r2SCAN+rVV10 gives Cu2MgGeSe4 in Pmn2_1 a cell volume per atom of 22.3 Å3/atom. r2SCAN+rVV10 gives Ba6P2S3 in P-3m1 a formation energy per atom of -1.84 eV atom⁻¹. r2SCAN gives the (100) surface of Cu2ZrSe3 in C2/m a surface energy per unit area of 0.31 J/m^2. r2SCAN predicts that MnCu3As2 in P4/nmm has a net magnetization of 0.00 μ_B/atom. r2SCAN+rVV10 gives Sr2CaF6 in I4/mmm a shear modulus of 38 GPa and a Young's modulus E of 98 GPa. r2SCAN+rVV10 gives the (103) surface of Y2W5O2 in I4/mmm an E_vac − EF of 3.91 eV. r2SCAN+rVV10 gives Li3HfSnN3 in P3m1 a formation energy per atom of -0.97 eV atom⁻¹. r2SCAN predicts that HfAl4C4 in P-3m1 has a cell volume per atom of 11.7 Å3/atom. HSE06 predicts that HfSn2O6 in Pmma has a calculated smallest valence-to-conduction band separation at the same k-point of 3.14 eV and a calculated band gap with SOC of 3.14 eV. r2SCAN predicts that Ni2GaSb in Cmcm has a formation energy per atom of -0.28 eV atom⁻¹. r2SCAN gives Fe7Rh6 in R-3 a maximum on-site magnetic moment of 3.24 Bohr magnetons, a saturation magnetization of 1.76 T, a magnitude of the spin polarisation of the Fermi-level density of states of 31 % and an energy of the lowest non-ferromagnetic order relative to the ferromagnetic state of 48 meV per magnetic atom. HSE06 gives Zn11I2O18 in P-3 a calculated smallest valence-to-conduction band separation at the same k-point of 2.39 eV and a calculated band gap with SOC of 2.31 eV. r2SCAN predicts that Rh5Si3 in Pbam has a ρ_calc of 9.41 g/cm3, an energy relative to the most stable decomposition products of 42 meV/atom, a cohesive energy Ec of 5.93 eV atom⁻¹ and a D(EF) of 0.51 per eV per atom. Experimentally, Rh5Si3 (Pbam) has a density of 9.47 g/cm³ (Rh5Ge3 type). r2SCAN predicts that HfGe(001) surface in I4_1/amd has an E_vac − EF of 4.43 eV. r2SCAN predicts that MnSi2 in C2/m has a cell volume per atom of 11.8 Å3/atom. the study of adsorption in HSE06 (starting from r2SCAN+rVV10's structures) predicts that TaVO5(100) surface in Pnma (slab: large) has a HSE06 adsorption energy of CO of -0.39 eV. PBEsol gives Sn3B2S6 in R-3m a cell volume per atom of 21.4 Å3/atom. r2SCAN gives Ta2GeC in P6_3/mmc a cell volume per atom of 14.1 Å3/atom. r2SCAN gives TiNiPd(110) surface in P4/nmm (nonmagnetic calculation) an E_vac − EF of 4.43 eV. r2SCAN gives GaAsO4(112) surface in Cmcm a valence band maximum below the vacuum level of 8.21 eV. r2SCAN predicts that Y2ThNi9 in R-3m has a formation energy per atom of -0.37 eV atom⁻¹. r2SCAN, for its lowest face predicts that HfZr3C4 in Pm-3m has an E_surf of 1.75 J/m^2 and an electron work function of 4.04 eV. r2SCAN gives LuZr3N4 in Pm-3m a cell volume per atom of 12.3 Å3/atom. r2SCAN+rVV10 gives Na2Th2Ir5Si5 in P4/nmm a bulk modulus B0 of 68 GPa.